DFT results

Q: What does r2SCAN give for VInBa2O6 [P4/mmm, #123] (in the Ba2InNbO6 lattice)?
A: The nearest-neighbor distance averaged over all atoms is 2.162 Å and the average of the 6 shortest interatomic distances from the V site is 1.978 Å.

Task: estimate the PBE result for Mn2NH [R-3m, #166] (in the Mn2NF lattice).
Answer: nearest-neighbor distance averaged over all atoms 2.163 Å and average of the 6 shortest interatomic distances from the H site 2.286 Å

Task: estimate the PBEsol result for a sheet of Hf2PtSnS8.
Answer: nearest-neighbor distance averaged over all atoms 2.482 Å, out-of-plane distance between the outermost atoms 3.014 Å, lattice parameter a 3.586 Å, b-axis lattice constant 12.10 Å and average of the 6 shortest interatomic distances from the Pt site 2.421 Å

Q: What does PBEsol give for TaCuS3 [Pnma, #62] (-2.25% axial strain along [001] at fixed cross-section)?
A: The nearest-neighbor distance averaged over all atoms is 2.258 Å, the shortest center-to-vertex distance in the S coordination polyhedron is 2.237 Å and the longest S–X distance (X = first-shell neighbor) is 2.641 Å.

Task: estimate the PBE result for PbCoCr2 [Fm-3m, #225] (in the Cr2CoGa lattice).
Answer: nearest-neighbor distance averaged over all atoms 2.559 Å and average of the 8 shortest interatomic distances from the Pb site 2.559 Å

Task: estimate the PBEsol result for Pd3Li [Pm-3m, #221] (in the LiAu3 lattice).
Answer: nearest-neighbor distance averaged over all atoms 2.816 Å and average of the 12 shortest interatomic distances from the Pd site 2.816 Å

Q: What does PBE give for Ta2O5 [Cmmm] (-2.4% uniaxial strain along [001], other dimensions held)?
A: The nearest-neighbor distance averaged over all atoms is 1.931 Å, the shortest center-to-vertex distance in the O coordination polyhedron is 1.901 Å and the longest O–X distance (X = first-shell neighbor) is 2.240 Å.

Q: What does PBEsol give for NbC [Fm-3m] (on the lattice of HfC)?
A: The nearest-neighbor distance averaged over all atoms is 2.305 Å and the average of the 6 shortest interatomic distances from the Nb site is 2.305 Å.

Task: estimate the PBE result for InTl2LiF6 [Fm-3m, #225] (+2% axial strain along [001] at fixed cross-section).
Answer: nearest-neighbor distance averaged over all atoms 2.309 Å, shortest center-to-vertex distance in the In coordination polyhedron 2.122 Å and longest In–X distance (X = first-shell neighbor) 2.123 Å

Q: What does LDA give for InSc6N7 [Immm, #71] (shear strain of +4.5% between the [100] and [001] directions)?
A: The nearest-neighbor distance averaged over all atoms is 2.169 Å, the shortest center-to-vertex distance in the Sc coordination polyhedron is 2.142 Å and the longest Sc–X distance (X = first-shell neighbor) is 2.312 Å.

Task: estimate the PBEsol result for Cu2FeMo [Pmmm, #47] (in the MoFePt2 lattice).
Answer: nearest-neighbor distance averaged over all atoms 2.639 Å and average of the 12 shortest interatomic distances from the Cu site 2.713 Å

Q: What does PBEsol give for Hg2SeTe [P3m1] (on the lattice of Cd2SeTe)?
A: The nearest-neighbor distance averaged over all atoms is 2.682 Å and the average of the 4 shortest interatomic distances from the Hg site is 2.725 Å.

Task: estimate the PBE+D3(BJ) result for PtZrS4 [P2/m, #10] (shear strain of +2.25% between the [010] and [001] directions).
Answer: nearest-neighbor distance averaged over all atoms 2.448 Å, shortest center-to-vertex distance in the Zr coordination polyhedron 2.545 Å and longest Zr–X distance (X = first-shell neighbor) 2.561 Å

Task: estimate the PBE+D3(BJ) result for TiF2Br2 [Cmmm, #65] ((010) biaxial strain, ε∥ = +2%, ε⊥ = 0).
Answer: nearest-neighbor distance averaged over all atoms 2.155 Å, shortest center-to-vertex distance in the Br coordination polyhedron 2.398 Å and longest Br–X distance (X = first-shell neighbor) 2.398 Å

Task: estimate the PBE result for Cd2MgSeTe2 [P3m1] (+2% biaxial strain in the (0001) plane, other dimensions held).
Answer: nearest-neighbor distance averaged over all atoms 2.766 Å, shortest center-to-vertex distance in the Mg coordination polyhedron 2.607 Å and longest Mg–X distance (X = first-shell neighbor) 2.843 Å

Task: estimate the PBEsol result for Al2Ni [Fm-3m, #225] (in the RhAl2 lattice).
Answer: nearest-neighbor distance averaged over all atoms 2.520 Å and average of the 8 shortest interatomic distances from the Ni site 2.520 Å

Task: estimate the PBEsol result for SnGeSe2 [Pm, #6] (shear strain of +2.4% between the [001] and [010] directions).
Answer: nearest-neighbor distance averaged over all atoms 2.694 Å, shortest center-to-vertex distance in the Se coordination polyhedron 2.619 Å and longest Se–X distance (X = first-shell neighbor) 3.247 Å

Task: estimate the PBE result for Fe [I-43m, #217] (remark: doubtful).
Answer: nearest-neighbor distance averaged over all atoms 2.383 Å, lattice parameter a 8.870 Å and mean radius of the first coordination shell around the iron site 2.626 Å

Q: What does PBE+D3(BJ) give for MoWZr2S8 [Pm, #6] ((001) biaxial strain, ε∥ = +3%, ε⊥ = 0)?
A: The nearest-neighbor distance averaged over all atoms is 2.464 Å, the shortest center-to-vertex distance in the Zr coordination polyhedron is 2.544 Å and the longest Zr–X distance (X = first-shell neighbor) is 2.640 Å.

Q: What does PBEsol give for BiNb2Ge2Sb [P4mm] (+1.6% biaxial strain in the (100) plane, other dimensions held)?
A: The nearest-neighbor distance averaged over all atoms is 2.778 Å, the shortest center-to-vertex distance in the Ge coordination polyhedron is 2.664 Å and the longest Ge–X distance (X = first-shell neighbor) is 2.773 Å.

Task: estimate the PBEsol result for A15 Cr3Ga [Pm-3n] (on the lattice of V3Ga).
Answer: nearest-neighbor distance averaged over all atoms 2.441 Å and average of the 14 shortest interatomic distances from the Cr site 2.755 Å

Q: What does PBE+D3(BJ) give for SnTaSe4 [P-3m1, #164] ((0001) biaxial strain, ε∥ = +3%, ε⊥ = 0)?
A: The nearest-neighbor distance averaged over all atoms is 2.684 Å, the shortest center-to-vertex distance in the Ta coordination polyhedron is 2.657 Å and the longest Ta–X distance (X = first-shell neighbor) is 2.657 Å.

Q: What does PBE give for Zn6Hg2S7Se [P3m1, #156] ((11-20) biaxial strain, ε∥ = +2%, ε⊥ = 0)?
A: The nearest-neighbor distance averaged over all atoms is 2.420 Å, the shortest center-to-vertex distance in the S coordination polyhedron is 2.380 Å and the longest S–X distance (X = first-shell neighbor) is 2.600 Å.

Q: What does PBEsol give for TiCaSiO5 [C2/c, #15] ((100) biaxial strain, ε∥ = +4.5%, ε⊥ = 0)?
A: The nearest-neighbor distance averaged over all atoms is 1.821 Å, the shortest center-to-vertex distance in the O coordination polyhedron is 1.665 Å and the longest O–X distance (X = first-shell neighbor) is 1.932 Å.